formula & space group & functional & result \\
\hline
yttrium zirconate & C2/m & GGA-PBEsol & density 4.430 g/cm³; mean distance to the nearest neighbour 2.021 Å; lattice constant a 6.909 Å; lattice constant b 9.382 Å; lattice constant c 5.541 Å; β of the conventional cell 99.69 ° \\
Mn5Te4 & I4/m & GGA-PBEsol & density 7.889 g/cm³; mean distance to the nearest neighbour 2.519 Å; lattice constant a 9.233 Å; lattice constant c 3.877 Å; mean distance from Mn to its 7 nearest neighbours 2.574 Å \\
In2FeRuGa2 & Amm2 & GGA-PBEsol & density 9.041 g/cm³; mean distance to the nearest neighbour 2.532 Å; mean distance from Ru to its 14 nearest neighbours 2.913 Å; mean distance from Fe to its 14 nearest neighbours 2.917 Å \\
BaGe7As12 & R-3 & r²SCAN & density 5.225 g/cm³; mean distance to the nearest neighbour 2.487 Å; lattice constant a 13.27 Å; lattice constant c 9.654 Å; mean distance from As to its 3 nearest neighbours 2.474 Å \\